Calculated properties

According to r2SCAN, orthorhombic Ni3Rb2S4 (Fmmm, #69) has a S NQCC (absolute value) of 3.56 MHz and a S NQR frequency ν_NQR (highest line) of 1.79 MHz.

According to HSE06, monoclinic GdTlSiS4 (P21, #4) has a calculated smallest direct band-gap energy E_g,dir of 3.57 eV and a calculated E_g (with SOC) of 3.32 eV.

According to r2SCAN, orthorhombic PtMgLa (Pnma, #62) has a D(E_F) with spin-orbit interaction of 0.64 per eV per atom and an E_coh with spin-orbit coupling of 4.51 eV per atom.

At the r2SCAN level, Fe2Co (P-3m1) shows a bulk modulus K of 198 GPa.